Calculated properties

compound & space group & system & theory & remark & formation enthalpy [eV] \\
\hline
TiZnGa & P-6m2, no. 187 & neutral Ga-on-Ti antisite defect (Ga(Ti)), 36-atom supercell, referenced to the pure elements & r²SCAN & - & 1.73 \\
Ti4NbMo3C4 & R3m, no. 160 & neutral Nb-on-Mo antisite defect (Nb(Mo)), 24-atom supercell, referenced to the pure elements & HSE06 & doubtful: it includes the strain energy of another functional's geometry & -0.77 \\
PbSe3 & Pnma, no. 62 & neutral vacancy on the Pb sublattice (V(Pb)), supercell size: 32 atoms, chemical potential limit: Pb-rich & PET-OMAD-S (machine-learned potential) & - & 1.58 \\
InGaAl4As6 & P3m1 & neutral As-on-Ga antisite, 48-atom cell, from the pure elements & LDA & - & 1.78 \\
RbTaSBr4 & C2, no. 5 & neutral vacancy on the Br sublattice (V(Br)) (2-fold site), 28-atom supercell, referenced to the pure elements & LDA & doubtful: it includes the strain energy of another functional's geometry & 3.60 \\
In6AsSb5 & C2, no. 5 & neutral vacancy on the Sb sublattice (V(Sb)) (site 2 of 5), 36-atom supercell, referenced to the pure elements & PBEsol & - & 2.15 \\
CaZr2Pd9 & P4/mmm, no. 123 & neutral vacancy on the Zr sublattice (V(Zr)), 24-atom supercell, referenced to the pure elements & PBEsol & - & 5.50 \\
Rh4Sn3Sb & Pm, no. 6 & neutral B interstitial (B(i)), 32-atom supercell, referenced to the pure elements & r²SCAN & - & 0.67 \\
ordered In0.875Ga0.125P0.5As0.5 & R3m, no. 160 & neutral vacancy on the P sublattice (V(P)) (site 1 of 4), 48-atom supercell, referenced to the pure elements & HSE06 & doubtful: it includes the strain energy of another functional's geometry & 3.12 \\
La2FeAlO6 & I4/m, no. 87 & neutral vacancy on the La sublattice (V(La)), 40-atom supercell, referenced to the pure elements & WC & not the ground state; doubtful: it includes the strain energy of another functional's geometry & 9.14 \\
Ba6RhPd2Au & R3, no. 146 & neutral N interstitial (N(i)), 30-atom supercell, referenced to the pure elements & r²SCAN & - & -0.81 \\
Ca4LaSe5 & I4/mmm, no. 139 & neutral vacancy on the Se sublattice (V(Se)) (next to 6 Ca), 30-atom supercell, referenced to the pure elements & r²SCAN & - & 5.17 \\
CaRhAl11 & P-1, no. 2 & neutral Ca-on-Al antisite defect (Ca(Al)) (next to 10 Al), 26-atom supercell, referenced to the pure elements & optB88-vdW & doubtful: it includes the strain energy of another functional's geometry & 1.13 \\
Sr2OPo & P4/nmm, no. 129 & neutral vacancy on the Sr sublattice (V(Sr)) (10-fold site), 32-atom supercell, referenced to the pure elements & LAK & doubtful: it includes the strain energy of another functional's geometry & 5.47 \\
NiAuTe4 & P2/m, no. 10 & neutral vacancy on the Te sublattice (V(Te)) (4-fold site), 24-atom supercell, referenced to the pure elements & HSE06 & doubtful: it includes the strain energy of another functional's geometry & 0.32 \\
SrInGeH & P3m1, no. 156 & neutral vacancy on the Sr sublattice (V(Sr)), 36-atom supercell, referenced to the pure elements & SevenNet-l3i5 (machine-learned potential) & - & 2.54 \\